First-principles data

A Zn_{Fe} center in Fe-langasite Fe3Sr3Si2SbO14 (1/6 substitution) was studied in DFT-r2SCAN (remark: not the ground state; doubtful: two programs disagree under PBEsol), where its ΔE_sub equals 1.28 eV. Within DFT-r2SCAN, a Zr_{Pt} center in Pt3Co (Pm-3m, cubic) (1/24 substitution) is found to have a ΔE_sub of -2.28 eV. A Bi_{Sn} center (site 3 of 3) in Sn6Fe6Sc (P6/mmm, hexagonal) (1/18 substitution) was studied in DFT-PBEsol, where its ΔE_sub equals 0.75 eV. Hf substituting for Nb (site 2 of 2) in Ta3Nb2Mo2P7 (P3m1) (1 in 6) was studied in PET-OMat-S (machine-learned potential), where its ΔE_sub equals -0.36 eV. A Te_{Se} center in Cu2PSe4 (I-42m, tetragonal) (1/20 substitution) was studied in BEEF-vdW (remark: doubtful: it includes the strain energy of another functional's geometry), where its ΔE_sub equals 0.28 eV. Within r2SCAN+SOC, a Te_{As} center in In4N2AsSb (Pmm2, orthorhombic) (1/4 substitution) (remark: doubtful: it includes the strain energy of another functional's geometry) is found to have a ΔE_sub of 0.23 eV. A Mn_{Sc} center in Sc2MgSi2 (P4/mbm, tetragonal) (1/12 substitution) was studied in mBEEF (remark: doubtful: it includes the strain energy of another functional's geometry), where its ΔE_sub equals 2.11 eV. A P_{C} center (next to 1 Si, 2 Ti and 1 W) in Ti2WSiC4 (Pm, monoclinic) (1/16 substitution) was studied in PET-OMat-S (machine-learned potential), where its ΔE_sub equals 0.01 eV. A Si_{Al} center (site 1 of 3) in Al6CuPt (Pmmm, orthorhombic) (1/24 substitution) was studied in optB88-vdW (remark: doubtful: it includes the strain energy of another functional's geometry), where its ΔE_sub equals 0.68 eV. Cd substituting for In (4-fold site) in Pd3In7 (Im-3m) (1 in 28) was studied in DFT-PBEsol (remark: doubtful), where its ΔE_sub equals 0.32 eV. Fe substituting for Si (site 2 of 4) in Sn4Si4C5Ge3 (P1) (1 in 8) was studied in MACE-MPA-0 (machine-learned potential), where its ΔE_sub equals 0.87 eV. Within optB88-vdW, a Ga_{Zn} center in ZnRb2Po2 (Ibam, orthorhombic) (1/6 substitution) (remark: doubtful: it includes the strain energy of another functional's geometry) is found to have a ΔE_sub of 0.53 eV. A Mn_{Ge} center in L12 Ni3Ge (Pm-3m, cubic) (1/8 substitution) was studied in MACE-MPA-0 (machine-learned potential), where its ΔE_sub equals 0.68 eV. A Sb_{Ge} center (site 4 of 12) in SnGe6Si (Cm, monoclinic) (1/36 substitution) was studied in DFT-PBEsol, where its ΔE_sub equals 0.75 eV. A Ni_{Co} center in InCoRhTi (I-4m2, tetragonal) (1/8 substitution) was studied in DFT-r2SCAN (remark: doubtful: it includes the strain energy of another functional's geometry), where its ΔE_sub equals 0.09 eV. Within rev-vdW-DF2, Se substituting for Te (site 2 of 2) in PdTe2 (Pnma) (1 in 16) (remark: doubtful: it includes the strain energy of another functional's geometry) is found to have a ΔE_sub of 0.13 eV. Within DFT-PBEsol, a Lu_{Sc} center (6-fold site) in Al2InSc5 (I4/mcm, tetragonal) (1/20 substitution) is found to have a ΔE_sub of 0.21 eV. Pb substituting for Pt in fluorite-type PtSn2 (Fm-3m) (1 in 8) was studied in r2SCAN+SOC (remark: doubtful), where its ΔE_sub equals 3.42 eV. A Sr_{La} center (site 1 of 2) in IrLa2Ca (R3m, rhombohedral) (1/14 substitution) was studied in DFT-HSE06, where its ΔE_sub equals 0.72 eV. Within MACE-MPA-0 (machine-learned potential), a Cd_{Ga} center in GaAg2PdY4 (R-3m, rhombohedral) (1/4 substitution) is found to have a ΔE_sub of 0.57 eV. Within DFT-PBEsol, a Sn_{In} center (site 4 of 6) in GaIn6PAs6 (Imm2, orthorhombic) (1/12 substitution) is found to have a ΔE_sub of 0.83 eV. A Hg_{Zn} center in wurtzite-stannite SnZnCu2S4 (1/4 substitution) was studied in MACE-MPA-0 (machine-learned potential), where its ΔE_sub equals 1.34 eV. Within DFT-HSE06, Si substituting for O in pyrite-type SnO2 (Pa-3) (1 in 16) (remark: doubtful: it includes the strain energy of another functional's geometry) is found to have a ΔE_sub of 5.77 eV. Ni substituting for Pd (12-fold site) in Pd5AgSi (P4/mmm) (1 in 20) was studied in DFT-r2SCAN, where its ΔE_sub equals 0.92 eV. Within DFT-r2SCAN, a substitutional Ir impurity at the Bi site in Bi<sub>2</sub>Si<sub>3</sub>O<sub>9</sub> (No. 176) (1 in 4) is found to have a ΔE_sub of 4.55 eV. Within DFT-PBEsol, an Au_{Ag} center in AgPt4La (F-43m, cubic) (1/4 substitution) is found to have a ΔE_sub of -0.03 eV. Within PET-OMAD-S (machine-learned potential), a S_{Se} center (3-fold site) in InCo4Se8 (I-4m2, tetragonal) (1/16 substitution) is found to have a ΔE_sub of -0.15 eV. Within TM, a Pb_{Sc} center in ScK3Cl6 (R-3, rhombohedral) (1/4 substitution) (remark: doubtful: it includes the strain energy of another functional's geometry) is found to have a ΔE_sub of 5.79 eV. Within DFT-r2SCAN, Rh substituting for Mo in A15 Mo3Ge (Pm-3n) (1 in 24) is found to have a ΔE_sub of 0.70 eV. Sr substituting for Ca in CaLaPd5P2 (P4/mmm) (1 in 4) was studied in DFT-r2SCAN, where its ΔE_sub equals 0.63 eV. Within DFT-PBEsol, Cr substituting for Fe (site 2 of 2) in FeSi2 (Cmce) (1 in 8) is found to have a ΔE_sub of 1.50 eV. Within DFT-r2SCAN, Ti substituting for Mo (site 1 of 2) in α-NiMoO4 (C2/m) (1 in 4) is found to have a ΔE_sub of -0.01 eV.